First-principles data

Formula; Case; Functional; Remark; Core-level C 1s binding-energy shift (relative to C bonded to 3 H and C in gaseous MeCHO) [eV]; Initial-state part of the C 1s shift (relative to C bonded to 3 H and C in gaseous MeCHO) [eV]; Final-state (screening) part of the C 1s shift (relative to C bonded to 3 H and C in gaseous MeCHO) [eV]
α-cristobalite SiO2(101) slab with single (Q3) silanols at a coverage of 4.9 nm⁻²; "C atom (in C2H4O; bonded to 3 H and C) of reacted MeCHO (turned into C2H5O2 (with OH from the slab, on Si)), coverage 0.61 per nm²"; r²SCAN ΔSCF on r²SCAN+rVV10 geometries; "not checked against measurements; other products may be lower"; -0.88; -0.11; -0.77